First-principles data

Q: What does r2SCAN+rVV10 give for MgScInBr6 in P312?
A: The bulk modulus B is 20 GPa.